Calculated properties

We ran PBEsol+DMFT on CaCo₃ZnAl (No. 10) and found that its largest long-lived d-shell local moment in the paramagnetic state is 0.746 μ_B, its largest instantaneous d-electron local moment is 1.518 μ_B and its ratio of the quasiparticle effective mass to the band mass is 2.534.
When Mn₃GaN (No. 115) (on the lattice of Mn3AgN) is calculated with PBEsol+DMFT, the largest long-lived d-shell local moment in the paramagnetic state is 2.296 μ_B and the largest instantaneous d-electron local moment is 2.874 μ_B.